Simulation summary

When (tert-butylimido)tris(dimethylamido)tantalum adsorbed on model SiOCH: methylated a-SiO2, 2.8 Si-CH3 nm⁻², 1.4 OH nm⁻² (1.45 nm² surface unit cell) is calculated with optB88-vdW//r²SCAN+rVV10 (remark: not checked against measurements; one patch of a glass that a learned potential made; the slab may have a lower form), the molecular adsorption energy (negative if bound) is -1.28 eV.